Crystal  Symmetry  Functional  K0 [GPa]
PbSn7Te8  R3m  r2SCAN+rVV10  36
cesium copper bromide Cs3Cu2Br5  Pnma  r2SCAN+rVV10  16
cesium lithium tantalum arsenide Cs4Li3TaAs4  I-42m  r2SCAN+rVV10  25
Rb2CrSe3  C2/m  r2SCAN+rVV10  18
calcium tin phosphide CaSn2P2  R-3m  r2SCAN meta-GGA  49
lanthanum copper gold oxide La15Cu16AuO48  Cm  r2SCAN+U  156
LiSr4GdAg6(AsO4)6  P-1  r2SCAN meta-GGA  73
ordered W0.5Mo0.5O3  Pc  r2SCAN meta-GGA  43
Ba2GaNbO6  P63/mmc  r2SCAN meta-GGA  152
lithium magnesium indium oxide LiMg2InO4  Cmmm  r2SCAN+rVV10  140
Sr2Sb2O7  Fd-3m  DFT (PBEsol)  139
Sr6Zn2As2Se5  R-3m  r2SCAN+rVV10  51
nickel aluminum germanide Ni4Al3Ge  Im-3m  r2SCAN meta-GGA  180
HgCd4ZnTe2Se4  C2  r2SCAN+rVV10  52
Ba4Fe6O12(SeO4)  I-43m  r2SCAN+rVV10  68
lead tin telluride PbSnTe2  P4/m  r2SCAN+rVV10  20
Na3GaSiO5  Pna21  r2SCAN meta-GGA  74
barium zinc germanide Ba4Zn4Ge19  I-42m  r2SCAN meta-GGA  60
Y-Au-Bi compound Y5Au2Bi  I4/mcm  r2SCAN+rVV10  68
Ca-Ni compound Ca2Ni7  R-3m  r2SCAN meta-GGA  122
vanadium phosphide V3P  P42/n  r2SCAN meta-GGA  214
SrZnSe2  Pnma  r2SCAN meta-GGA  47
ordered CsGaTe0.5Se1.5  P1  r2SCAN meta-GGA  13
sodium gadolinium osmium silicide NaGd2Os5Si5  P4/nmm  r2SCAN meta-GGA  112
CaTeO3  Pca21  r2SCAN+rVV10  30
cesium scandium oxide CsScO2  P63/mmc  r2SCAN+rVV10  107
Gd3Al4SiO11N  F222  r2SCAN meta-GGA  187
Na2NbO2(AsO4)  C2/c  r2SCAN meta-GGA  63
MnWSb7(BF4)7F36  Cmm2  r2SCAN+rVV10  16
LiBaSr2CuSc2O5Te2  I-4m2  r2SCAN meta-GGA  80
scandium cobalt silicide ScCoSi  P-62m  r2SCAN meta-GGA  124
KAlTe2  I4/mcm  r2SCAN+rVV10  24